DFT results

1. intermetallic Fe2Pt2Ni3 (I4/mmm, #139), Pt-site Ir, sublattice concentration 1/10: PBEsol density of states within about 0.4 eV of the Fermi energy 1.306 states/eV per atom, near-E_F spin polarization -38.76 %, net μ_spin per cell 38.7 Bohr magnetons, largest atomic spin magnetic moment 2.755 Bohr magnetons
2. rock-salt BaO (Fm-3m), Hf substituting for Ba, 1 in 16: HSE06 theoretical widest gap in the density of states around E_F 3.049 eV, theoretical highest occupied to lowest unoccupied eigenvalue gap 0.000 eV [measured: undoped BaO (rocksalt, Fm-3m): band gap 4.0 eV]
3. intermetallic Ca3Pt8In (R3m, #160), In-site Zn, sublattice concentration 1/4: r2SCAN substitution energy E_sub 0.5 eV
4. ordered Si0.5Ge0.25Sn0.25 (I2_12_12_1, #24), neutral Ge vacancy defect, 32-atom cell, chemical potentials of the pure elements: HSE06 (remark: doubtful: it includes the strain energy of another functional's geometry) E_f 3.0 eV
5. ordered Sn0.25Si0.25Ge0.5 (Amm2, #38), Si-site Sb, sublattice concentration 1/8: LDA (remark: doubtful: it includes the strain energy of another functional's geometry) substitution energy E_sub 0.5 eV
6. intermetallic Mn4Co3Ni(110) surface (P4/mmm, #123), 8.0 Å thin film: HSE06 (remark: doubtful) near-E_F spin polarization -0.42 %
7. intermetallic CrMnAl2 (P4mm, #99): r2SCAN density of states within about 0.2 eV of the Fermi energy 0.363 states/eV per atom, mean carrier speed at the Fermi energy 3.009 10⁵ m/s
8. intermetallic LaPtPdIn(11-20) surface (P-6m2, #187), 9.2 Å thin film: PBEsol electron work function 3.7 eV
9. In2TeMoO8(010) surface (Cmmm, #65), 6.9 Å thin film: HSE06 E_vac − E_CBM 4.3 eV
10. intermetallic Sr2LaRh(11-20) surface (R3m, #160), 10.4 Å thin film: PBEsol density of states within about 0.2 eV of the Fermi energy 0.857 states/eV per atom
11. LiAlP2S6 (C2/c, #15), 2D form, 2 layers thick: r2SCAN valence band maximum below the vacuum level 6.7 eV
12. Al4Zr2C5 (aluminum zirconium carbide) (R-3m, #166), Al-site Fe (site 2 of 2), sublattice concentration 1/12: PBEsol density of states within about 0.4 eV of the Fermi energy 0.177 states/eV per atom
13. ordered Mg0.4Cd0.3Hg0.3S0.2Se0.8 (Pm, #6): r2SCAN volume 27 Å³ per atom
14. intermetallic BaPtZn(11-20) surface (P6_3/mmc, #194), 4.4 Å thin film: optB88-vdW theoretical E_gap 0.0 eV
15. PtSi2 (platinum silicide) (Pnnm, #58), (110)-oriented surface, 12.3 Å thin film: r2SCAN+SOC density of states within about 0.2 eV of the Fermi energy 0.289 states/eV per atom
16. Heusler NdCu2In(110) surface, 4.7 Å thin film: PBEsol magnetic moment 1.0 μB per atom